DFT results

Compound	Space group	Case	Theory	Remark	Result
(001)-oriented polar orthorhombic HfO2 (space group Pca2_1) between short-circuited oxygen-terminated RuO2(100) electrodes	-	8 cation planes thick, rutile RuO2 strained to fit the film, abrupt single-domain model, polarization counted from cubic fluorite	PBEsol with a finer k-mesh on r2SCAN+rVV10 geometries	the same calculation in r2SCAN+rVV10 missed its lab check; an electrode reconstructed; sensitive to spin; includes any change in the interface's bonding	electron barrier change ΔΦ_n upon polarization switching (away from the electrode minus toward it) 1.54 eV
neutral Mn atom interacting with a neutral Cu atom in vacuum	-	lowest electronic state found, classical scattering, repulsive part of the potential, Cu projectile on a stationary Mn target, lab-frame energy	scalar-relativistic r2SCAN	not checked against measurements	nuclear stopping cross section at 216 eV 350 eV Å²; nuclear stopping cross section at 647 eV 638 eV Å²; nuclear stopping cross section at 2157 eV 1130 eV Å²; nuclear stopping cross section at 6470 eV 1800 eV Å²
gas-phase dissociative ionization e⁻ + Rh(C5Me5) → Rh + C5Me5⁺ + 2 e⁻	-	-	PBE0-D3(BJ)//ωB97X-D3(BJ)	not checked against measurements; a ground state's spin is unsure; an atom's spin-orbit lowering may be too small	thermochemical onset at 0 K 9.53 eV
surface step cyclo[CH(SiI3)CHCHCHCH]* → (Cp)* + SiI3* on the Si-terminated C54-TiSi2(111) surface	-	-	r2SCAN+rVV10//rev-vdW-DF2	not checked against measurements; the surface itself rearranges	reaction energy with each species adsorbed separately -0.85 eV
gas-phase reaction Si(CH3)3(N(C(CH3)(NCH(CH3)2))(CH(CH3)2)) → Si(CH3)3(N(C(CH3)(NH))(CH(CH3)2)) + CH3CHCH2	-	-	RPBE//PBE0-D3(BJ)	the same calculation in ωB97M-V missed its lab check on main-group barriers	single-step activation enthalpy at 298 K 237.6 kJ/mol
O interstitial in amorphous InGaZnO4	-	at a site where it rests at charge 0 as a peroxide ion, with O bonded to Ga at 1.86 Å, and O bonded to Zn at 2.01 Å, In at 2.15 Å	DFT-r2SCAN	a learned potential made the glass; not checked against measurements, and a related check on crystals missed; one site in one model	(0/2-) CTL above the VBM 0.66 eV
Ga-doped m-HfO2 (P21/c), 18.8 cat% Ga, with 4.69% compensating O vacancies	-	cell and ions relaxed to zero stress, single Hf26Ga6O61 SQS cell	HSE06 on r2SCAN+rVV10 geometries	not checked against measurements	energy relative to the polar o-phase (Pca2_1) -91.4 meV per formula unit
single Al atom adsorbed on free-standing pentagonal PdSe2 monolayer	-	-	DFT-HSE06	depends on the cell's size; not checked against measurements	binding energy of the free neutral atom to the sheet (positive if bound) 3.33 eV
P-4m2 phase of Si3Ge in which antimony substitutes for 4.17% of the silicon atoms (1.5×10²¹ dopants per cm³)	-	ordered alloy, periodic array of neutral dopants, site beside 2 Si and 2 Ge, at the undoped r2SCAN lattice, site symmetry mm2, no spin-orbit coupling	DFT-r2SCAN	the same calculation in HSE06 missed its lab check; another form is close in energy, and other methods may prefer it	optical mass for the same number of electrons added to the frozen bands of the undoped host 0.461 m_e; unscreened plasmon energy of the undoped host at matched electron density in the rigid-band approximation (RBA) 2.12 eV
wurtzite GaN co-doped with Zn (4.17% of cation sites) and Si (4.17% of cation sites)	-	unstressed single-domain crystal, disorder represented by a single Ga44Zn2Si2N48 quasirandom cell	DFT-PBEsol	not checked against measurements	C11 343 GPa; C12 128 GPa; C13 94 GPa; C33 382 GPa; C44 91 GPa
Si2N2O in the amorphous state	-	reaction Si-N + HF → Si-F + H-N of one molecule with one Si-N bond, activated complex at one 1.75 Å bond selected for a low-lying TS, attacked Si centre with 4 N ligands, departing N linked to 3 Si at 115° and 154° to that bond	r2SCAN+rVV10	a learned potential made the glass; the attacked bond doesn't fully break	imaginary normal-mode frequency with the remainder of the glass matrix immobilized 100 cm-1; leaving-group distance d(Si–N_lg) at the attacked Si 1.89 Å; distance between the attacked Si and the F of the molecule 2.37 Å; d(F_molecule–H_transferred) 1.37 Å; interatomic distance between the departing N and the migrating H 1.12 Å
reaction O2* → 2 O* on Si-terminated Mo5Si3(110)	-	-	r2SCAN+rVV10//rev-vdW-DF2	the same calculation in rev-vdW-DF2 missed its lab check; it probably has a faster way to split	forward activation barrier from the adsorbed reactant 0.10 eV; transition-state energy referenced to the vapour-phase reactant -2.66 eV
gaseous HfCp2H	-	name: bis(cyclopentadienyl)hydridohafnium	binary-encounter-Bethe (BEB) theory on Hartree-Fock orbitals with an ωB97M-V threshold	not checked against measurements; Hartree-Fock's electronic state may differ from DFT's	maximum total electron-impact ionization cross section 26.9 Å²; peak position of the electron-impact ionization cross section 70 eV
ZB Al0.83Sc0.17N containing 8.33% yttrium (cation basis)	-	cell and ions relaxed to zero stress, single Al36Sc8Y4N48 SQS cell	DFT (LDA)	not checked against measurements	lattice parameter a 4.487 Å
In-Zn-O in the amorphous phase (In:Zn at. ratio 1:5)	-	Zn atom (bonded to 5 O; 3.68 Å from the defect) at an O vacancy (charge 0; the missing O was bonded to 4 Zn; nearest metals Zn at 1.5 Å, Zn at 1.8 Å, Zn at 2.0 Å, Zn at 2.4 Å and Zn at 3.2 Å)	LAK on r2SCAN geometries	such values missed their lab check; a learned potential made the glass	⁶⁷Zn quadrupole coupling constant (C_Q) -23.3 MHz
gaseous Ge(OH)(OiPr)	-	name: hydroxo(isopropoxo)germanium	ωB97M-V without VV10//ωB97X-D3(BJ)	-	dipole moment μ 2.11 D
1 ML H(fcc)/Ru(0001)	-	reaction HfCp(NMe2)3 → Hf(NMe2)3* + C5H5* (HfCp(NMe2)3 = (cyclopentadienyl)tris(dimethylamido)hafnium), cell footprint 1.01 nm²	optB88-vdW//r2SCAN+rVV10	r2SCAN+rVV10 missed its lab check on barriers; a lower, reacted state exists; crowded by its periodic images	activation barrier relative to the adsorbed state 1.85 eV
C	Fd-3m	interstitial Mn, charge +1, no free-carrier scattering, 1e20 defects/cm³	PBEsol (partly with r2SCAN force constants) + T-matrix and Boltzmann transport	the same calculation in r2SCAN missed its lab check on dopants that give free carriers; from a small supercell, whose images affect the defect strongly; rough, as a distortion around the defect is nearly unstable	mean phonon-defect scattering rate τ⁻¹ at 4 THz from the force-constant perturbation V_K alone 43 ns⁻¹; mean phonon-defect scattering rate τ⁻¹ at 6 THz from the force-constant perturbation V_K alone 450 ns⁻¹; mean phonon-defect scattering rate τ⁻¹ at 8 THz from the force-constant perturbation V_K alone 160 ns⁻¹; mean phonon-defect scattering rate τ⁻¹ at 12 THz from the force-constant perturbation V_K alone 220 ns⁻¹; mean phonon-defect scattering rate τ⁻¹ at 16 THz from the force-constant perturbation V_K alone 220 ns⁻¹; mean phonon-defect scattering rate τ⁻¹ at 24 THz from the force-constant perturbation V_K alone 190 ns⁻¹
nitrogen substituting for oxygen in amorphous gallium zinc oxide with Ga:Zn = 5:1	-	charge +1, as N bonded to an O, with O bonded to Ga at 1.87 Å, and N bonded to Ga at 1.90 Å, Ga at 1.95 Å, Ga at 2.02 Å	DFT-r2SCAN	a learned potential made the glass	oxygen–nitrogen bond length 1.461 Å; harmonic frequency of the defect's highest localized mode with the host clamped 898 cm-1; q_Bader of that O -0.80 e; q_Bader of that N -0.91 e
gallium monoarsenide	#216	recoiling As atom, 14.3 eV transferred to an atom coordinated to 4 Ga, single event, 144 atoms per cell, 0 K, initial momentum along [0.75 0.4 1], 54° off the direction to a bonded atom, As lying 3.8 Å downrange at a lateral offset of 1.3 Å	r2SCAN molecular dynamics	-	time of maximum potential energy 169.8 fs; displacement of the primary knock-on atom from its lattice site at maximum potential energy 4.55 Å; closest approach between any two arsenic atoms in the cell 2.15 Å; As–Ga distance of closest approach in the simulation cell 2.09 Å; closest approach between any two gallium atoms in the cell 2.46 Å
NbAs	I41md	free-standing 1.77 nm thick (001) film, 12 atomic layers, unlike faces with the top one Nb-terminated	RPBE on rescaled r2SCAN geometries	not checked against measurements	per-atom excess energy E_exc vs. bulk (0 K) 0.218 eV/atom; excess energy normalized by the nominal surface area at 0 K 1.72 J/m²
wurtzite Al0.67Sc0.33N with In on 2.08% of the cation sites	-	stress-free, one quasi-random Al31Sc16InN48 cell	DFT (LDA)	not checked against measurements	lattice parameter a 3.252 Å; unit-cell edge c 4.941 Å
amorphous In-Ga-Zn oxide (In:Ga:Zn = 4:1:1)	-	In atom (bonded to 6 O at 2.13 to 2.22 Å), defect-free, quenched sample 2	HSE06 on r2SCAN geometries	such values missed their lab check, which had only other elements; a learned potential made the glass	¹¹⁵In quadrupolar coupling constant C_Q 122 MHz
amorphous In-Ga-Zn oxide (In:Ga:Zn = 1:2:1)	-	O atom (bonded to 1 Ga and 2 Zn; 3.92 Å from the defect) at an O vacancy (charge +2; the missing O was bonded to 2 Ga and 1 Zn; nearest metals Zn at 2.2 Å, Ga at 2.3 Å, Ga at 2.3 Å, Ga at 3.0 Å and Ga at 3.2 Å)	LAK on r2SCAN geometries	such values missed their lab check; a learned potential made the glass	¹⁷O quadrupolar coupling constant C_Q 4.69 MHz